Task: estimate the LC-ωPBE-D3(BJ)/SMD//B3LYP-D4 result for the aqueous cleavage of the Sn-O bond of Sn(OH)3-OSi(OH)3 (a cluster model of a silicate of Sn) by acid hydrolysis with H3O⁺ (3 further explicit waters, etchant at 1 mol/L, hydrolysis) (remark: this method missed its lab check; includes the metal's uptake of water; the metal may hold too few waters; forms with a further bridge, which can be much lower, were left out).
Answer: reactant-complex free energy at 25 °C, referenced to the free reactants -36.5 kJ/mol, ΔG(separated reactants → TS) at 25 °C for Sn–O rupture 8.2 kJ/mol and Gibbs energy ΔG of the post-reactive complex relative to the reactants at infinite separation (25 °C) -6.4 kJ/mol

Q: What does r2SCAN meta-GGA give for an O atom (bonded to 4 In; 3.58 Å from the defect) at an O vacancy (charge 0; the missing O was bonded to 1 In, 1 Ga and 1 Zn; nearest metals In at 1.8 Å, Zn at 1.9 Å, Ga at 2.3 Å, In at 2.9 Å and In at 3.5 Å) in InGaZnO4 (amorphous) (remark: not checked against measurements; a learned potential made the glass; with the core hole its sign may differ)?
A: The initial-state chemical shift of the O 1s binding energy from its mean in the defect-free film is 0.42 eV and the defect-induced initial-state shift in the O 1s binding energy of the same atom is 0.01 eV.

Q: What does DFT (PBEsol) give for (Al + F)-doped rutile TiO2 (8-f.u. cell, 2 Ti replaced with Al, 2 O replaced with F) (lowest-energy configuration found, relaxed to zero stress, space group Cm) (remark: not checked against measurements)?
A: The minimum Γ-point optical phonon wavenumber (24-atom cell, without LO/TO splitting) is 96 cm⁻¹ and the max. optical phonon freq. at Γ (24-atom cell, no NAC) is 815 cm⁻¹.

Task: estimate the rev-vdW-DF2 result for CH2NCH adsorbate on Ni-terminated δ-Ni2Si(100) (lattice axes b < a < c).
Answer: nearest surface Ni distance from adsorbate C 1.91 Å, longest C–H bond in the adsorbed species 1.11 Å and longest C–N bond in the adsorbed species 1.36 Å

Task: estimate the rev-vdW-DF2 result for the reaction Ti(cyclo[CCHCHCHCHCH])* → Ti* + cyclo[CCHCHCHCHCH]* on Al-terminated γ-TiAl(110) (remark: this method puts whole depositions too far uphill).
Answer: ΔE_rxn (species adsorbed separately) 1.77 eV

Task: estimate the r²SCAN+rVV10 result for a full inhibitor layer of hexafluoroacetylacetone (enol) (bound by Hhfac + OH* → C5HO2F6* + H2O) on methyl-terminated amorphous SiO2 with residual OH (2.8 Si-CH3 and 1.4 OH per nm²), a model of SiOCH (grafting density 0.7 molecules/nm², 1.45 nm² simulation cell) (remark: another form might fill its gaps; one patch of a glass that a learned potential made; the slab may have a lower form; this layer may not form).
Answer: top of the occupied states of the slab on the absolute (vacuum) energy scale -7.12 eV and slab CBM position on the absolute (vacuum) energy scale -3.78 eV

Q: What does transition-state theory on HSE06-D3(BJ)//r²SCAN+rVV10 give for the reaction [C2H3O2]* + Mo(C6H6)2 → [C2H3O2]Mo(C6H6)* + C6H6 at a full inhibitor layer of acetic acid (bound by AcOH + OH* → C2H3O2* + H2O; 5.4 per nm²) on amorphous Al2O3 with 7.2 OH per nm² (1.11 nm² cell, gas at 10 Pa) (remark: not checked against measurements; a structure isn't fully relaxed; from a constrained structure, not a true saddle; one patch of a glass that a learned potential made; the reference layer relaxed to a lower form; the slab has a lower form; with estimated vibrations)?
A: The log₁₀ of the net reaction rate per surface site (s⁻¹) at 150 °C, side reactions ignored is -15.1, the log₁₀ of the net reaction rate per surface site (s⁻¹) at 250 °C, side reactions ignored is -11.6 and the log₁₀ of the net reaction rate per surface site (s⁻¹) at 350 °C, side reactions ignored is -9.2.

Task: estimate the transition-state theory on rev-vdW-DF2//r²SCAN+rVV10 result for MoOCl4 adsorbed on a full inhibitor layer of bis(dimethylamino)dimethylsilane (bound by SiMe2(NMe2)2 → SiC4H12N* + C2H6N*; 1.1 per nm²) on bare TiN(100) (1.78 nm² cell) (remark: not checked against measurements; with estimated vibrations).
Answer: Arrhenius activation energy for molecular desorption (400 °C) 4.64 eV, lg(k_des/s⁻¹), molecular desorption, T = 250 °C -25.9, lg(k_des/s⁻¹), molecular desorption, T = 400 °C -15.9 and lg(k_des/s⁻¹), molecular desorption, T = 550 °C -9.5

Q: What does r²SCAN-D4//ωB97X-D3(BJ) give for the gas-phase dissociative electron attachment e⁻ + [CuI]2 → CuI⁻ + CuI (remark: not checked against measurements)?
A: The thermochemical reaction threshold ΔE(0 K) is 1.00 eV.

Q: What does RPBE on rescaled r²SCAN geometries give for decohesion between adjacent (100) planes in cubic HfN (Fm-3m) (both surfaces Hf–N terminated, initial interplanar distance 2.26 Å at the cleavage plane) (remark: not checked against measurements)?
A: The relaxed work of separation W_sep in the 1×1 surface cell (both surfaces combined) is 2.56 J m⁻², the ideal work of separation W_sep to create two unrelaxed surfaces is 3.04 J m⁻² and the ideal cleavage strength (rigid separation, estimated at the opening where the r2SCAN stress peaks) is 27.9 GPa.

Task: estimate the DD-r²SCAN result for Si on Hf's site next to a vacancy of O in monoclinic HfO2 (P21/c) (in its lowest form at each charge) (remark: its two charges lie on unlike sites or axes; not checked against measurements).
Answer: (+2/0) transition level above the valence band 4.53 eV, dε(+2/0)/dP, referenced to the VBM 17 meV/GPa and pressure coefficient of the (+2/0) transition level relative to the conduction band, as depth below the CBM -9 meV/GPa

Q: What does r²SCAN+rVV10 give for the reaction MoO2Cl* → MoO2* + Cl* (further dissociation; following MoO2Cl2 → MoO2Cl* + Cl*; the grafted Mo is bonded to two O of the surface) on bare anatase TiO2(101) (1.16 nm² cell) (remark: not checked against measurements)?
A: The reaction barrier is 0.93 eV and the backward reaction barrier is 0.93 eV.